Simulation summary

S$_{2}$Se$_{2}$TaW (space group P$\bar{6}$m2, #187); PBE+D3(BJ); formation enthalpy -0.82 eV per atom
As$_{2}$Ga$_{3}$Sb (space group C222$_{1}$, #20); optB88-vdW (remark: doubtful: it includes the strain energy of another functional's geometry); formation enthalpy -0.25 eV per atom